SrRu2BGe2 in P4/mmm, Ba substituting for Sr, 1 in 4; MS-PBEl (remark: doubtful: it includes the strain energy of another functional's geometry); ΔE_sub 0.27 eV
Sc2BiSbTe6 in P1, #1, substitutional yttrium impurity at the scandium site (site 2 of 2), 1 out of 6; rVV10; ΔE_sub -0.49 eV
SrPdBi2O6 in R3, #146, substitutional silicon impurity at the bismuth site (site 2 of 2), 1 out of 8; PET-OMat-S+D3(BJ) (machine-learned potential); ΔE_sub -2.68 eV
Ca2MgCu2 in P-3m1, Pb substituting for Mg, 1 in 6; DFT (r2SCAN); ΔE_sub -0.08 eV